- elementary step Mo(CO)₆* + * → Mo(CO)₅* + CO* on Mo(110): optB88-vdW//rev-vdW-DF2 (remark: this method puts whole depositions too far uphill) surface reaction energy ΔE, each adsorbate in its own cell -1.05 eV
- gas-phase ion-pair formation e⁻ + AlH2(SMe) → AlH(SMe)⁺ + H⁻ + e⁻: ωB97M-V//ωB97X-D3(BJ) (remark: not checked against measurements) E_th (thermochemical, 0 K) 9.65 eV
- polar orthorhombic (Pca21) ZrO2 with Sr on 3.12% of the cation sites and compensating vacancies on 1.56% of the O sites, (001) film at -1% biaxial strain, one quasi-random Zr31SrO63 cell, uniform polarization reversal through the tetragonal structure: PBEsol (remark: the same calculation in r2SCAN+rVV10 missed its lab check; real films switch at far lower fields) forward intrinsic coercive field (maximum-slope estimate from the switching path) 8.1 MV/cm, intrinsic E_c from the steepest slope of the path (backward) 4.4 MV/cm
- P migration along the Σ5 (310)[001] symmetric tilt grain boundary in fcc Cu: r2SCAN (remark: this method missed its lab check; may depend on the cell's width) diffusion barrier of the P interstitial or interstitialcy along [13̄0] 1.35 eV
- Hf(HN(CH3)2)(N(CH3)2)(NH) adsorbed on Hf/N-terminated HfN(100): rev-vdW-DF2 (remark: the program warned about an electronic state) d_min(Hf–N), adsorbate Hf to surface N 2.12 Å, shortest bond from adsorbate Hf to surface Hf 3.08 Å, d_min(N–Hf), adsorbate N to surface Hf 2.14 Å, max. Hf-N bond length (adsorbate) 2.42 Å, max. C-N bond length (adsorbate) 1.48 Å
- wurtzite AlN (P63mc), Se on N's site: HSE06 (remark: a less sure level; may be too shallow; the host's gap may be too narrow; this method missed its lab check) (1+/0) level relative to the valence band maximum 5.23 eV, (1+/0) level's depth below the conduction band minimum 0.37 eV
- amorphous HfO2, reaction Hf-O + H2 → Hf-H + H-O of one molecule with one Hf-O bond, at one 2.17 Å bond picked as typical, with the attacked Hf bonded to 7 O, and the leaving O to 4 Hf at angles of 101°, 106° and 130° to the bond: r²SCAN on r²SCAN+rVV10 geometries (remark: barely checked against measurements; a learned potential made the glass; probably about 0.2 eV too low, to judge by coupled cluster on molecules; the search is unsure in glasses with a metal; the attacked bond doesn't fully break) transition state energy E_TS (referenced to the free gas and pristine glass) 2.32 eV, E_TS − E(lowest state of the molecule beside the bond) 1.81 eV
- amorphous phase of In-Ga-Zn-O with 2:1:1 cation stoichiometry, Ga atom (bonded to 5 O at 1.86 to 2.11 Å), defect-free, quenched sample 2: r2SCAN (remark: such values missed their lab check; a learned potential made the glass) C_Q (e²qQ/h) of ⁷¹Ga -15.4 MHz, quadrupolar asymmetry 0.40
- bare β-Si3N4(0001), reaction InMe3 → InMe2* + Me* (dissociative adsorption), 1.50 nm² cell: HSE06-D3(BJ)//r²SCAN+rVV10 calculated band gap of the thin slab before the reaction step (surface states included) 3.77 eV, E_HOMO − E_vac of the slab before the reaction step -6.76 eV, slab LUMO energy relative to vacuum before the reaction step -2.99 eV
- antipolar orthorhombic (Pbca) ZrO2 with Y on 12.5% of the cation sites and compensating vacancies on 3.12% of the O sites, with the dopants filling adjacent cation planes in turn, normal to the polar phase's b axis, stress-free, Zr28Y4O62 cell: PBEsol shortest axis of the pseudocubic unit cell 5.079 Å, length of the middle pseudocubic axis 5.118 Å, length of the longest pseudocubic cell edge 5.239 Å
- the reaction 3 Rh(acac)(CO)2(g) + 4 SiH3N(CH3)2(g) → Rh3Si4(s) + 4 CH3NCH2(g) + 3 CH3CCH(g) + 3 CH2CO(g) + 6 CO(g) + 13/2 H2(g) + 3 H2O(g), acac: acetylacetonate: ωB97M(2) with measured sublimation enthalpies and rev-vdW-DF2's formation energy of the solid (remark: the same calculation in ωB97M-V missed its lab check) ΔH_298K for the reaction 10.71 eV
- BaOs₂P₂ (#139), r2SCAN structure: r²SCAN + Boltzmann transport with a constant mean free path (remark: not checked against measurements) orbital magnetoresistance with the field perpendicular to the current (three-axis average, field × mean free path = 100 T nm) 0.50 %, orbital magnetoresistance with the field perpendicular to the current (three-axis average, field × mean free path = 1000 T nm) 30 %, orbital LMR at B × MFP = 100 T nm (mean of three axes) 0.17 %, orbital LMR at B × MFP = 1000 T nm (mean of three axes) 5.0 %